cubic Cu₃Ni (space group No. 221), cobalt interstitial defect (Coᵢ) / DFT (r2SCAN) (remark: with the framework broken) / binding energy of one added Co atom -4.04 eV
orthorhombic Sn₂Pt₃ (space group No. 63), neutral tin monovacancy (V_Sn) / DFT (r2SCAN) / change of the net moment by a vacancy 0.00 μB
monoclinic BiGe₃Te₆ (space group No. 11) / r2SCAN+rVV10 / energy of formation 0.0 eV/atom
Y2Ir3Si5 (space group Ibam) / DFT (r2SCAN) / shear modulus 73 GPa / Young's modulus 193 GPa